Computed values

r²SCAN run on Mg3InGa7 (Cmcm) finished: formation energy = -0.03 eV/atom
r²SCAN run on SrPtO3 (P63mc) finished: hole mass (in the ab plane) = 4.3 m_e, hole mass (along c) = 1.2 m_e
r²SCAN run on Y3SiO (Pnma) (remark: metallic, and in good metals electrons carry most of the heat) finished: bulk over shear modulus = 1.57, longitudinal sound speed = 5.74 km/s, transverse sound speed = 3.37 km/s, mean sound speed = 3.73 km/s, Debye temperature = 404 K, minimum lattice thermal conductivity = 0.92 W/(m K)
r²SCAN run on Ba2RhPd3Sn4 (P-4m2), 119Sn Mössbauer spectroscopy finished: mean isomer shift against CaSnO3 or SnO2 = 1.93 mm/s
r²SCAN run on Zr13Ti2 (P-1) finished: field gradient Vzz (Ti) = -1.49 ×10²¹ V/m², field gradient's asymmetry (Ti) = 0.12, quadrupole coupling size (Ti) = 8.92 MHz, highest NQR line (Ti) = 1.91 MHz
r²SCAN run on RuRhGaSi (F-43m) finished: states at the Fermi level = 0.28 per eV per atom
r²SCAN run on Mg3Al13 (Amm2) finished: absorption of a small sphere in water (400 to 700 nm) = 3.4 μm²/μm³, absorption of a small sphere in water (700 to 1350 nm) = 1.2 μm²/μm³
r²SCAN run on NdMnB4 (Pbam) (remark: 4f moments left out) finished: log moment slope with log volume = 2.07, hydrostatic bulk modulus = 168 GPa